{"compound": "Ba₂LaRuO₆", "space_group": "R3̄", "system": "under biaxial strain of -0.75% in the (0001) plane", "method": "PBEsol+DMFT", "remark": "not the ground state", "largest long-lived d-shell local moment in the paramagnetic state [Bohr magnetons]": 2.382, "largest instantaneous d-shell magnetic moment [Bohr magnetons]": 2.696}